Calculated properties

| formula | space group | theory | elongation of the Wulff polyhedron | degree of flatness of the equilibrium particle shape | Wulff area fraction of the main facet family [%] | weighted surface energy of the Wulff shape [J m-2] | nanoparticle formation energy (size 5 nm) [eV atom⁻¹] | sphericity of the Wulff shape |
|---|---|---|---|---|---|---|---|---|
| Au3 Rh3 Sc2 | Pmmm, No. 47 | r2SCAN+rVV10 | 1 | 1.07 | 38 | 2.094 | -0.445 | 0.96 |